Computed values

| Formula | Space group | Functional | Density [g/cm³] | Energy above competing phases [meV/atom] | Cohesive energy [eV/atom] |
|---|---|---|---|---|---|
| LiTlTe | F-43m | r²SCAN+rVV10 | 6.81 | 121 | 2.79 |